* trigonal Ba3MnO6Sb2 (No. 164): DFT-HSE06 net spin moment 0.4 Bohr magnetons per atom
* trigonal AlF6NiTl (No. 149), ε_biax = +1.2% in the (0001) plane: PBEsol+U hole effective mass mh* harmonically averaged over directions 1.300 mₑ, maximum local spin moment 1.784 μB, elastic strain energy 1.576 meV/atom, mean in-plane normal stress in the tension-positive convention 1.282 GPa
* monoclinic Al2O7W2 (No. 12), external pressure of 5 GPa: DFT-r2SCAN volume per atom 11 Å³/atom
* monoclinic Ga3InLa4Zn4 (No. 6): PET-OMat-S (machine-learned potential) GH 33.33 GPa, Young's modulus (Voigt–Reuss–Hill average) 82.11 GPa, polycrystalline Poisson's ratio ν (Hill average) 0.232, longitudinal wave speed cL in a polycrystal 3.780 km/s, S-wave velocity of the polycrystalline material 2.233 km/s, θD from the mean sound velocity 256.7 K
* hexagonal AsKSn (No. 186): DFT-r2SCAN enthalpy of formation -0.5 eV per atom
* cubic AlCo3Mo4Nb8 (No. 221): BEEF-vdW volume per atom 16 Å³/atom
* antiperovskite Ca3OSn (No. 221), ε_biax = +0.75% in the (110) plane: OFR2 elastic strain energy 0.655 meV/atom, mean in-plane normal stress in the tension-positive convention 1.097 GPa
* orthorhombic Nb2Si4TaTi (No. 25): DFT-r2SCAN (remark: doubtful: it relaxed to a cell whose proportions differ from the given one's by over 8%) density of states N(E) averaged over approximately EF ± 0.2 eV 0.451 states/eV per atom
* Co5Al (P-62m): MS-PBEl density of states N(E) averaged over approximately EF ± 0.2 eV 0.813 states/eV per atom, near-EF spin polarization -56.10 %, maximum local spin moment 1.665 μB
* hexagonal Al2Cu3Ta (No. 194): DFT-r2SCAN volume per atom 14 Å³/atom
* tetragonal CS2 (No. 136): HSE06+D3 computed Eg 4.1 eV
* Pd3Ni3Ag2AuSn6 (R3), +1% biaxial strain in the (10-10) plane: DFT-PBEsol volume per atom 18 Å³/atom
* Mg8SeTe7 (Fmm2), +1.5% biaxial strain in the (100) plane: DFT-HSE06 computed direct band gap 2.964 eV, hole effective mass mh* harmonically averaged over directions 0.679 mₑ, elastic strain energy 2.924 meV/atom, mean in-plane normal stress in the tension-positive convention 0.969 GPa
* orthorhombic C2H6Cl5TaTe (No. 36), external pressure of 3 GPa: rVV10 (remark: doubtful) conduction-band effective mass 2.96 mₑ
* rhombohedral Ba2ClN (No. 166): GLLB-SC conduction-band effective mass 0.60 mₑ
* cubic CmPt2 (No. 227), external pressure of 3 GPa: DFT-HSE06 volume per atom 19 Å³/atom
* tetragonal Hf3Ni (No. 139): DFT-r2SCAN density of states N(E) averaged over approximately EF ± 0.2 eV 1.117 states/eV per atom
* triclinic C10H20MgO12 (No. 2), external pressure of 1 GPa: HSE06+D3(BJ) computed direct band gap 4.214 eV, hole effective mass mh* harmonically averaged over directions 3.728 mₑ
* orthorhombic SiTi5 (No. 65): SOGGA11 (remark: doubtful: the average over energy may be far from the value at the Fermi level itself, and can even change the other way) density of states N(E) averaged over approximately EF ± 0.2 eV 1.187 states/eV per atom
* Ru4NiCu3Al8 (Amm2), +0.5% biaxial strain in the (010) plane: DFT-PBEsol density of states N(E) averaged over approximately EF ± 0.4 eV 0.353 states/eV per atom, elastic strain energy 0.549 meV/atom, mean in-plane normal stress in the tension-positive convention 1.436 GPa
* SrHOI (P63mc): DFT-PBEsol enthalpy of formation -2.0 eV per atom
* AuIn3Bi3 (I4mm): PET-OMAD-S (machine-learned potential) (remark: doubtful: it relaxed to a cell whose proportions differ from the given one's by over 8%; without LO-TO splitting) highest Γ-point phonon frequency 115 cm^-1
* hexagonal AlSe2 (No. 194): PBEsol+D3(BJ) (remark: doubtful) density of states N(E) averaged over approximately EF ± 0.2 eV 0.361 states/eV per atom
* OsRhPtNi (Pmmm): DFT-PBEsol density of states N(E) averaged over approximately EF ± 0.2 eV 1.446 states/eV per atom, average electron speed at the Fermi level 3.083 10⁵ m/s
* tetragonal CrPd5Te (No. 123): HSEsol maximum local spin moment 3.794 μB
* rhombohedral Mg3Pb4S3Se4 (No. 160), [11-20]–[0001] shear strain: +2.25%: DFT (LDA) computed direct band gap 0.741 eV
* rhombohedral NbS3Se3TiZr (No. 146): TASK density of states N(E) averaged over approximately EF ± 0.2 eV 0.463 states/eV per atom
* monoclinic C14H4S12 (No. 4): DD-r2SCANH computed Eg 3.0 eV
* Hf3TiBi2As2 (P-3m1), P-3m1 order with 0% unlike pairs: DFT-PBEsol density of states N(E) averaged over approximately EF ± 0.4 eV 0.351 states/eV per atom, energy per atom referenced to the P3m1 atomic arrangement 3.289 meV/atom
* NbCu (P4/mmm): MACE-MPA-0 (machine-learned potential) GH 50.12 GPa, Young's modulus (Voigt–Reuss–Hill average) 135.9 GPa, elastic stiffness coefficient c11 208.5 GPa, elastic stiffness coefficient c12 132.3 GPa, elastic stiffness coefficient c13 130.6 GPa, elastic stiffness coefficient c33 207.4 GPa
* orthorhombic GeNbNi (No. 62): DFT-PBEsol computed Eg 0.0 eV
* tetragonal CaPbSSe (No. 99): DFT-r2SCAN hole effective mass mh* harmonically averaged over directions 0.129 mₑ, GH 32.54 GPa, Young's modulus (Voigt–Reuss–Hill average) 81.52 GPa, elastic stiffness coefficient c11 98.15 GPa, elastic stiffness coefficient c12 48.02 GPa